Task: estimate the r²SCAN+rVV10 on rev-vdW-DF2 geometries result for an ordered monolayer of the phosphonic acid C6H7O3P (R-PO(OH)2 → RPO3* + H2, R = phenyl) on Mo(110) (clean surface) (remark: this kind of calculation missed its lab check).
Answer: packing density with the lowest energy per molecule among 3.58, 4.09 and 4.77 3.58 molecules/nm²

Q: What does transition-state theory on HSE06-D3(BJ)//r²SCAN+rVV10 give for bis(cyclopentadienyl)dihydridomolybdenum adsorbed on a full inhibitor layer of acetylacetone (enol) (bound by Hacac + NH2* → C5H7O2* + NH3; 3.4 per nm²) on amorphous Si3N4 with 4.3 NH2 and 4.3 NH per nm² (1.16 nm² cell, gas at 10 Pa) (remark: not checked against measurements; one patch of a glass that a learned potential made; the slab has a lower form; with estimated vibrations)?
A: The log10 of the equilibrium fractional coverage of the molecular (non-dissociated) precursor state at 250 °C, ignoring its reactions is -7.2.

Q: What does LDA give for Lu-substituted wurtzite AlN (33.3% cation-site substitution) ((0001) film, ε$_{xx}$ = ε$_{yy}$ = -1%, single SQS cell (Al$_{32}$Lu$_{16}$N$_{48}$)) (remark: not checked against measurements)?
A: The a-axis lattice constant is 3.257 Å and the c lattice parameter is 5.113 Å.

Q: What does ωB97M-V//ωB97X-D3(BJ) give for gaseous PbOF2 (name: difluorooxolead) (remark: not checked against measurements)?
A: The ionization energy without geometry relaxation is 11.16 eV, the adiabatic ionisation potential (AIP) is 10.87 eV, the E(neutral) − E(anion) with both at the neutral equilibrium geometry is 2.54 eV and the AEA is 4.16 eV.